Simulation summary

one C atom on free-standing monolayer h-BN with a single N vacancy, the relaxed defect's two sides differ, and one is called the upper | rev-vdW-DF2 on r2SCAN+rVV10 geometries (remark: barely checked against measurements) | energy relative to an adatom on the pristine sheet, at its deepest site: -9.76 eV
one Si atom on free-standing graphene with a divacancy | rev-vdW-DF2 on r2SCAN+rVV10 geometries (remark: barely checked against measurements; bonds of the sheet break open) | energy relative to an adatom on the pristine sheet, at its deepest site: -6.88 eV
single Br atom on freestanding graphene with one C monovacancy | rev-vdW-DF2 on r2SCAN+rVV10 geometries (remark: r2SCAN+rVV10 missed the one such barrier measured; partly strain, at r2SCAN+rVV10's lattice constant) | energy relative to an adatom on the pristine sheet, at the transition state for passing through: 3.71 eV
one In atom on free-standing monolayer 1H-MoS2 with one S vacancy in the upper face, at 4% biaxial tension | RPBE on r2SCAN+rVV10 geometries (remark: the same calculation in r2SCAN+rVV10 missed its lab check) | energy at the most stable site relative to an adatom on the pristine sheet: -0.51 eV | transition-state energy for passing through the sheet, relative to an adatom on the pristine sheet: 4.04 eV